Simulation summary

At the r²SCAN-L level, HfCuGa2 (Cmcm) (at 8 GPa) shows a density of states N(E) averaged over approximately E_F ± 0.2 eV of 0.434 states/eV per atom.